First-principles data

We ran r²SCAN on an O atom (bonded to 2 In and 2 Zn at 1.96 to 2.35 Å) in amorphous In-Ga-Zn-O (In:Ga:Zn = 5:1:6) (pristine structure from quench run 5) (remark: such values missed their lab check; a learned potential made the glass) and found that its ¹⁷O quadrupole coupling constant (C_Q) is 2.50 MHz and its quadrupolar asymmetry parameter ηQ is 0.55.
We ran LAK on r2SCAN geometries on an O atom (bonded to 1 Ga and 3 Zn; 3.20 Å from the defect) at an O vacancy (charge 0; the missing O was bonded to 1 Ga and 3 Zn; nearest metals Ga at 1.4 Å, Zn at 1.6 Å, Zn at 2.2 Å, Zn at 2.3 Å and Zn at 3.2 Å) in amorphous Ga-Zn oxide (Ga:Zn = 1:2) (remark: such values missed their lab check; a learned potential made the glass; the sign means little, as η is near 1) and found that its ¹⁷O quadrupole coupling constant (C_Q) is -2.18 MHz.